Simulation summary

LAK on r2SCAN geometries gives an In atom (bonded to 6 O; 2.49 Å from the defect) at interstitial H (charge -1; as H on metal; nearest metals Ga at 1.6 Å, In at 2.5 Å, In at 2.8 Å, In at 3.1 Å and Ga at 3.2 Å) in amorphous InGaZnO4 (remark: such values missed their lab check, which had only other elements; a learned potential made the glass; usually not the lowest form at this charge) a ¹¹⁵In nuclear quadrupole coupling constant (C_Q) of -208 MHz.